Computed values

Calculations on Co2Ni2GeSi3 (Amm2) with AM05 yield a DOS within ~0.4 eV of EF of 0.497 states/eV per atom, a spin polarization near the Fermi level of -10.48 % and a largest on-site spin moment of 0.205 Bohr magnetons.

With PW91, we obtain for MgHf2N3I (P4/mmm) a DOS within ~0.4 eV of EF of 0.210 states/eV per atom.

Calculations on a neutral Nb vacancy defect in A15 Nb3Ge (32-atom simulation cell) with TPSS (remark: doubtful) yield a DOS within ~0.4 eV of EF of 0.909 states/eV per atom.

Calculations on In2NAs (P-4m2) with DFT-PBEsol (remark: doubtful) yield a DOS within ~0.4 eV of EF of 0.153 states/eV per atom.

With DFT-PBE, we obtain for IrSn2 (Fm-3m) a DOS within ~0.4 eV of EF of 0.443 states/eV per atom.

Calculations on a neutral Cl vacancy in ZrCl3 (P63/mcm) (24-atom cell) with DFT (LDA) (remark: doubtful) yield a DOS within ~0.4 eV of EF of 0.434 states/eV per atom.

With PW91, we obtain for Ti4CN3 (P-3m1) a DOS within ~0.4 eV of EF of 0.286 states/eV per atom.

With DFT-PBEsol, we obtain for Mo substituting for Zr in HfZrTi2N4 (Pmmm) (1 in 4) a DOS within ~0.4 eV of EF of 0.388 states/eV per atom.

With DFT-PBEsol, we obtain for a neutral Si vacancy defect (site 1 of 2) in Pd4GeSi (P-6) (36-atom simulation cell) a DOS within ~0.4 eV of EF of 0.323 states/eV per atom.

Calculations on Hf5ZrN6 (P-6m2) with DFT (r2SCAN) yield a DOS within ~0.4 eV of EF of 0.220 states/eV per atom.

With DFT (r2SCAN), we obtain for NbSe2 (Cm) (remark: doubtful) a DOS within ~0.4 eV of EF of 0.683 states/eV per atom.

Calculations on a neutral Ta vacancy defect (3-fold site) in Ta3AlC2 (P63/mmc) (48-atom simulation cell) with DFT-PBEsol yield a DOS within ~0.4 eV of EF of 0.259 states/eV per atom.